{"formula": "barium monosilicide (BaSi)", "sg": "Cmcm", "xc": "LDA", "N(E) within ~0.2 eV of E_F [states/eV per atom]": 0.353}
{"formula": "tetrairon nitride (Fe4N)", "sg": "Pm-3m", "xc": "PBEsol", "N(E) within ~0.2 eV of E_F [states/eV per atom]": 1.154, "spin polarisation in the vicinity of the Fermi level [%]": -33.52, "maximum local spin moment [Bohr magnetons]": 2.971, "lab value": "ordered moment 2 μB (for Fe, face-centre site next to N, approximate)"}
{"formula": "GeSi3C", "sg": "Cm", "case": "+2% (001) biaxial strain", "xc": "PBE", "N(E) within ~0.2 eV of E_F [states/eV per atom]": 0.040}
{"formula": "SnTiS2Se2", "sg": "C2/m", "xc": "PBEsol", "N(E) within ~0.2 eV of E_F [states/eV per atom]": 0.299}
{"formula": "AgLi", "sg": "P3m1", "case": "under uniaxial strain of +3% in the [11-20] direction", "xc": "WC", "N(E) within ~0.2 eV of E_F [states/eV per atom]": 0.327, "average electron speed at the Fermi level [10⁵ m/s]": 9.650, "uniaxial stress (tension positive) [GPa]": 0.410}
{"formula": "Ga2Se2Te", "sg": "R3m", "xc": "LDA", "N(E) within ~0.2 eV of E_F [states/eV per atom]": 0.309}
{"formula": "palladium disulfide (PdS2)", "sg": "P63/mmc", "xc": "PBE", "remark": "doubtful", "N(E) within ~0.2 eV of E_F [states/eV per atom]": 0.304}
{"formula": "TiSi", "sg": "Cmmm", "case": "+1.5% biaxial strain in the (001) plane", "xc": "PBE", "N(E) within ~0.2 eV of E_F [states/eV per atom]": 0.621, "elastic strain energy [meV per atom]": 2.555, "avg. in-plane stress (+ = tension) [GPa]": 2.719}
{"formula": "orthorhombic nickel monosilicide", "sg": "Pnma", "xc": "optB88-vdW", "N(E) within ~0.2 eV of E_F [states/eV per atom]": 0.264}
{"formula": "SnMoN2", "sg": "R-3m", "case": "pressurized to 7.5 GPa", "xc": "PBE", "N(E) within ~0.2 eV of E_F [states/eV per atom]": 0.631, "average electron speed at the Fermi level [10⁵ m/s]": 4.051}
{"formula": "MoNiCa2Sb4", "sg": "P-4m2", "case": "pressurized to 6 GPa", "xc": "PBE", "N(E) within ~0.2 eV of E_F [states/eV per atom]": 0.478}
{"formula": "PtCo2Si6", "sg": "Immm", "xc": "r2SCAN", "N(E) within ~0.2 eV of E_F [states/eV per atom]": 0.271}